DFT results

[DFT-HSE06] potassium thallium vanadium selenide (K₂TlVSe₄) (I-42m, no. 121), +2% [001] uniaxial strain: volume per atom = 31.7 Å3/atom
[DFT (LDA)] niobium tungsten oxide (NbWO₄) (P-42₁m, no. 113): volume per atom = 11.2 Å3/atom
[SevenNet-l3i5 (machine-learned potential)] PdGeTe (F-43m): volume per atom = 22.7 Å3/atom
[DFT-r2SCAN] scandium cobalt carbide (ScCoC₂) (P4/nmm, no. 129): volume per atom = 10.0 Å3/atom